Simulation summary

crystal, space group, case, theory, remark, result
Al(CH3)3 adsorbate on the Al/Rh-terminated RhAl(110) slab with a pre-existing Rh adlayer of 15.8 atoms nm⁻², -, 1.01 nm² cell, rev-vdW-DF2, a bond is so stretched that an adsorbate may be little more than its pieces; an adsorbed state may be short-lived; it may split as it lands, "q_Bader(ads) 0.91 e; work function change upon adsorption, ΔΦ -0.66 eV; highest-frequency harmonic mode of the adsorbate 3021 cm-1"
a single W adatom on Mo(110) with Mn in a quarter of its top layer, -, -, r2SCAN+rVV10, not checked against measurements; the added element's arrangement is assumed, hopping diffusion barrier E_hop along the lowest-barrier direction 0.596 eV; activation energy for adatom exchange with a surface atom 2.157 eV
cubic cadmium(II) telluride (CdTe), F-43m, "cleavage along the (100) plane, cut between atomic planes 1.64 Å apart, with Te outermost on one side and Cd on the other", r2SCAN, on a k-mesh that may miss the band edges, computed E_g (rigid opening δ = 0.15 Å) 1.10 eV; computed E_g (rigid opening δ = 0.3 Å) 1.00 eV; computed E_g (rigid opening δ = 0.45 Å) 0.86 eV; computed E_g (rigid opening δ = 0.6 Å) 0.67 eV; computed E_g (rigid opening δ = 0.8 Å) 0.39 eV; computed E_g (rigid opening δ = 1 Å) 0.00 eV
fluorinated α-Al2O3(0001) with 10.2 F/nm², -, "ligand transfer F* + Al(C2H5)3 → C2H5* + AlF(C2H5)2, which hands C2H5 to a top Al atom (originally bonded to 2 O and 2 F), 1.37 nm² cell", RPBE//r2SCAN+rVV10, r2SCAN+rVV10 missed its lab check on barriers; a higher saddle may lie on the way; the starting site has a lower form, activation barrier relative to the adsorbed state -0.13 eV; transition-state energy relative to the separated reactants 0.17 eV; backward barrier from the adsorbed product state 0.25 eV
otherwise H-covered Ge(001) with a (2×1) reconstruction, -, "reaction Si2H6(g) → SiH3* + SiH3* (dissociative adsorption; SiH3 goes to the Ge atom and SiH3 to the Sn atom) at neighbouring atoms of two dimers in one row (bare Ge and bare Sn), 2.56 nm² cell", HSE06-D3(BJ)//r2SCAN+rVV10 with a ωB97M-V cluster correction, r2SCAN+rVV10 missed its lab check on barriers; a lower path may exist, "activation barrier relative to the adsorbed state 0.96 eV; transition-state energy relative to the separated reactants 0.37 eV; ΔE‡_rev 2.59 eV; E_a,overall (largest energy increase from any state to a later one) 0.96 eV"
zinc blende aluminium antimonide, -, "substitutional Si impurity at the Al site (SiAl), charge -1, Si relaxed off the site, like an interstitial beside a vacancy, no free-carrier scattering, 1e20 defects/cm³", PBEsol (partly with r2SCAN force constants) + T-matrix and Boltzmann transport, "the same calculation in r2SCAN missed its lab check on dopants that give free carriers; from a small supercell, whose images affect the defect strongly", lattice thermal conductivity at 300 K with defect scattering from the mass difference only 40.7 W/(m·K)
TaN, P-6m2, "Ar migration by the interstitial mechanism, at rest Ar takes a site of N and pushes that atom out", r2SCAN, "not checked against measurements; the small cell strains the interstitial, raising its energy; a lower, broken-up form of the interstitial isn't counted; the small cell strains the saddle, raising its energy; a lower path may have been missed; reaching this path from the most stable site may cost more", 3D migration energy barrier E_m without zero-point correction 3.26 eV; zero-point-corrected energy barrier to three-dimensional migration 3.24 eV
O dangling bond (backed by three Hf) with added H near the interface of amorphous HfO2 on monolayer MoS2, -, 1.5 Å into the amorphous HfO2 from interface 2, r2SCAN+rVV10, one site in one model; a lower structure may be missing; not checked against measurements, binding energy (positive if bound) relative to interstitial H 5.4 Å into the amorphous HfO2 (Fermi level at mid-gap of monolayer MoS2) 0.41 eV; binding energy (positive if bound) relative to interstitial H 5.4 Å into the amorphous HfO2 (Fermi level at the CBM of monolayer MoS2) 0.41 eV
"bilayer In2S3 in the α-In2Se3 structure with oppositely polarized layers (tetrahedral sides inward, AcBbA BcCaB stacking)", -, "under a vertical pressure of 2 GPa, sites lettered from the bottom, anions in capitals", HSE06 on r2SCAN+rVV10 geometries, "not checked against measurements; a layer's own planes slip at some shifts, so it may keep its form only by symmetry", average electrostatic potential at the top-layer atoms relative to the bottom-layer atoms 32.8 mV
wurtzite zinc monoxide, P63mc, "N–vacancy defect pair (NO–VZn), net spin 0 μB at charge +3 and 1 μB at charge +2, in a metastable form at charge +2", r2SCAN, "it has rearranged away from the named sites; the same atoms are lower as another defect; one charge is never the lowest (negative U); from an extrapolated curve; such barriers missed their lab check, and real ones can be far lower", "classical e⁻ capture barrier (CCD curve crossing, q_initial = +3) 0.02 eV; Marcus barrier height for electron trapping at the defect with charge +3 0.01 eV; Marcus barrier for hole capture in charge state +2 0.12 eV"
cubic gallium monophosphide (GaP), F-43m, "zinc on the gallium sublattice at the Ga-core 30° Shockley partial dislocation, Burgers vector 1/6⟨112⟩, line along ⟨110⟩, glide plane (111), core structure: glide set, with its core atoms paired along the line, one defect per 15.4 Å of line", r2SCAN, -, "Zn nearest-neighbour distance at the dislocation core (q = +1) 2.27 angstrom; Löwdin charge on Zn at the dislocation core in charge state +1 1.23 e; core-centre distance of the minimum-energy site, charge +1 0.8 angstrom; percentage excess in Voronoi volume, in the pristine core, at its preferred site in charge state +1 1.2 %"
bond-switching model of amorphous SiO2 at normal density, -, one Cl2 molecule, PBE0-D3(BJ) on r2SCAN+rVV10 geometries, not checked against measurements; the glass is a bond-switching model, "insertion energy at the most favorable site (from the gas phase, negative when bound, median across 5 cells) -0.47 eV"
"initially bare Ru(10-10), after adsorbing 13.1 Cl per nm²", -, "reaction 1/2 Cl2(g) → Cl(surface), 0.92 nm² cell", r2SCAN+rVV10, "this method missed its lab check; a rebuilt layer, which a real surface needn't reach; r2SCAN+rVV10's magnetism here may be an artefact", "coverage-averaged reaction energy, 0 → this coverage -1.92 eV; avg. reaction energy, initial coverage 8.7 nm⁻², final coverage as stated -0.57 eV"
glassy GeSe, -, "reaction Ge-Ge + NH3 → Ge-NH2 + H-Ge of one molecule with one Ge-Ge bond, mean over 3 typical bonds", PBE0-D3(BJ) on r2SCAN+rVV10 geometries, the same calculation in r2SCAN+rVV10 missed its lab check on reaction energies; a learned potential made the glass; many such bonds gave no path; at some sites the attacked bond doesn't fully break; at some sites it includes a lasting rearrangement of the glass, "ΔE_rxn (vs. free molecule + empty glass, negative = favourable) 1.78 eV"
"Al(CH3)3 adsorbed on the CO-precovered (6.6 nm⁻²), Al/Co-terminated CoAl(110) surface", -, 0.91 nm² cell, rev-vdW-DF2, an adsorbed state may be short-lived, "q_Bader(ads) 0.19 e; work function change upon adsorption, ΔΦ -0.43 eV; highest-frequency harmonic mode of the adsorbate 3056 cm-1"
gas-phase dissociation W(CO)5(SMe2) → W(CO)5 + Me2S, -, -, ωB97M-V//ωB97X-D3(BJ), not checked against measurements, bond cleavage energy at 0 K 1.58 eV
"bare, unpassivated NiSi(010) (space group No. 62, Pnma setting, b shortest)", -, "Ru atom (bonded to H and 6 C, and to 2 Si and Ni of the surface) of intact adsorbed Ru(EtCp)2, coverage 0.44 per nm²", PBEsol ΔSCF on r2SCAN+rVV10 geometries, "its lab check passed, but had no case like this; the thin slab distorts; the surface is metastable, as it has a lower form; partly dissociated, with a bond stretched by over 18%; its calibration, in a metal, may not carry over; less sure for a transition metal in a compound", Ru 3d5/2 core-level binding energy relative to E_F (calibrated against one experimental peak) 279.96 eV
the reaction SiH4* → SiH3* + H* on Si-terminated tetragonal MoSi2(112) precovered with 6.5 I per nm², -, 1.24 nm² cell, harmonic transition-state theory on r2SCAN+rVV10//rev-vdW-DF2, the same calculation in rev-vdW-DF2 missed its lab check on clean surfaces' barriers; the surface itself rearranges; the layer has a lower arrangement that the search missed, log10(k_f/s⁻¹) at 200 °C -1.3; log10(k_f/s⁻¹) at 300 °C 0.9; log10(k_f/s⁻¹) at 400 °C 2.4
β-Si3N4(0001) surface with 6.0 OH and 6.0 NH groups per nm², -, "C atom (bonded to 3 H and C; C-C 1.54 Å) of intact adsorbed AlEt3, coverage 0.67 per nm²", r2SCAN+rVV10, "the surface is metastable, as it has a lower form", internuclear distance of the carbon-hydrogen bond 1.09 angstrom; vertical offset Δz from the highest non-H atom of the pre-adsorption surface 2.7 angstrom
"single rhodium adatom at an A-type step, with its square microfacet, on Pd(111)", -, -, transition-state theory on r2SCAN+rVV10 with PBEsol's prefactor, "this method missed its lab check on barriers; the adatom is metastable, as it's lower once it enters or rearranges the surface; the slab's magnetism may be an artefact", "downhill hop rate across the step edge, per path, 25 °C 38 s⁻¹; downhill hop rate across the step edge, per path, 100 °C 5500 s⁻¹; downhill hop rate across the step edge, per path, 250 °C 1.6e+06 s⁻¹; downhill hop rate across the step edge, per path, 400 °C 3.8e+07 s⁻¹"
gaseous SbH(NEtMe)2, -, name: bis(ethylmethylamido)hydridoantimony, ωB97M-V//ωB97X-D3(BJ), not checked against measurements; the ion is at best metastable, electron affinity (adiabatic) 0.00 eV; vertical photodetachment energy of the anion 1.38 eV
tetragonal iridium(IV) oxide (IrO2), P42/mnm, "cleavage along the (101) plane, rutile-type structure, cut between atomic planes 0.99 Å apart, with O outermost on both sides", r2SCAN, -, unrelaxed separation energy at an opening displacement of 1.05 Å 3.603 J/m^2; unrelaxed separation energy at an opening displacement of 1.4 Å 4.110 J/m^2; unrelaxed separation energy at an opening displacement of 1.9 Å 4.432 J/m^2; unrelaxed separation energy at an opening displacement of 2.6 Å 4.589 J/m^2; unrelaxed separation energy at an opening displacement of 3.6 Å 4.643 J/m^2; unrelaxed W_sep at large separation 4.652 J/m^2
interstitial O near the interface of amorphous La2O3 on amorphous SiO2, -, "3.2 Å into the amorphous La2O3 from interface 1, bonded to 4 La + 1 O at charge +2, bonded to 4 La at charge -2, Fermi level at the VBM of amorphous La2O3, against O2 molecules", HSE06, one site in one model; includes a wider rearrangement of the stack; the defect moves or rebonds away from this site; not converged with the cell's size; not checked against measurements, defect formation energy in charge state +2 -3.13 eV; defect formation energy in charge state +1 -1.00 eV; defect formation energy in charge state 0 0.09 eV
amorphous Ga-Zn-O with Ga:Zn = 2:1, -, "Zn atom (bonded to 4 O; 3.13 Å from the defect) at interstitial H (charge +1; as a hydroxyl; nearest metals Ga at 2.4 Å, Ga at 2.4 Å, Ga at 2.6 Å, Ga at 2.9 Å and Ga at 2.9 Å)", r2SCAN, such values missed their lab check; a learned potential made the glass; includes a lasting rearrangement of the glass, C_Q (e²qQ/h) of ⁶⁷Zn -35.8 MHz; asymmetry parameter η of the electric field gradient tensor 0.89
step H2O* + Br* → HBr* + OH* on Mo5Si3(110) with Si termination, -, -, rev-vdW-DF2, "this method missed its lab check; the path's real top is probably higher; only an estimate, as no saddle converged", E_act vs. separately adsorbed reactants 0.99 eV
amorphous oxide with a metal composition of In:Ga:Zn = 2:1:3, -, "O atom (bonded to 2 In and 1 Zn; 3.08 Å from the defect) at an O vacancy (charge 0; the missing O was bonded to 2 In and 1 Zn; nearest metals In at 1.7 Å, In at 2.2 Å, Zn at 2.4 Å, In at 3.0 Å and In at 3.1 Å)", LAK on r2SCAN geometries, such values missed their lab check; a learned potential made the glass, ¹⁷O quadrupolar coupling constant C_Q 3.37 MHz
zero-bias MIM junction of FE ZrO2(001) (Pca2_1) with Au(111) on both sides, -, "8 cation planes thick, fcc Au strained to fit the film, abrupt single-domain model, polarization counted from cubic fluorite", r2SCAN+rVV10, not checked against measurements; an electrode reconstructed, out-of-plane internal field E_int in the film (positive if parallel to the polarization) 1.1 MV/cm
the aqueous cleavage of the Al-N bond of AlF2(H2O)-NHAl(OH)2(H2O) (a cluster model of AlN) by HF, -, "3 further explicit waters, etchant at 1 mol/L, a path on which the metal first binds the new group", ωB97M-V/C-PCM//B3LYP-D4, "this method missed its lab check; includes the metal's uptake of water; the metal may hold too few waters; forms with a further bridge, which can be much lower, were left out", "relative Gibbs energy of the pre-reactive complex (25 °C, separated reactants as zero) -23.3 kJ/mol; G(TS1) − G(separated reactants) for Al–F formation at 25 °C 0.2 kJ/mol; Gibbs free energy of the intermediate (bond intact, new non-water ligand on the metal) relative to the separated reactants at 25 °C -48.3 kJ/mol; ΔG(TS2, Al–N cleavage + H transfer) vs. separated reactants at 25 °C -8.9 kJ/mol; relative free energy of the product complex (PC) at 25 °C, with the sum of the isolated reactants set to zero -113.4 kJ/mol"
monoclinic zirconium(IV) oxide, -, "N–Y defect pair (NO–YZr), charge +1, spin 1/2, on the O site with 3 Zr at a mean 2.09 Å, about C1 symmetry, nucleus: N with 1 O at 1.38 Å, 2 Zr at 2.17 to 2.28 Å and 1 Y at 3.02 Å, part of the defect and with the most spin", PBEsol on HSE06 geometries, -, isotropic part of the nitrogen-14 hyperfine tensor 20.3 MHz; ¹⁴N anisotropic hyperfine constant b (A∥ = a + 2b) 35.2 MHz; ¹⁴N NQCC -6.29 MHz; spin density integrated over the atom's Voronoi cell 0.697 electrons
amorphous In-Zn-O with In:Zn = 5:1, -, "In atom (bonded to 6 O at 2.12 to 2.23 Å), defect-free, quenched sample 7", HSE06 on r2SCAN geometries, "such values missed their lab check, which had only other elements; a learned potential made the glass", quadrupole coupling constant C_Q of ¹¹⁵In 166 MHz
zircon-type hafnium(IV) silicate, -, "Si–Si defect pair (SiHf–SiHf), in its lowest form at each charge", HSE06, not checked against measurements, "lowest eigenvalue of the elastic dipole tensor in charge state 0 (positive for lattice expansion) -44.4 eV; median of the three elastic dipole tensor eigenvalues for the defect with charge 0 (positive when the crystal tends to expand) -9.8 eV; P_1 in the 0 charge state (elastic dipole principal values ordered P_1 ≥ P_2 ≥ P_3, positive for dilatation of the crystal) 6.4 eV"
aqueous cleavage of the Si-O bond of Si(OH)3-OAl(OH)3⁻ (a cluster model of a silicate of Al) by acid hydrolysis with H3O⁺, -, "3 further explicit waters, etchant at 1 mol/L, associative path", ωB97M-V/SMD//B3LYP-D4, "this method missed its lab check; the metal has fewer neighbors than in many solids, so may react far more easily than its film; the metal may hold too few waters; forms with a further bridge, which can be much lower, were left out", zero-point vibrational energy (ZPVE) contribution to the Gibbs energy of activation at 25 °C -6.7 kJ/mol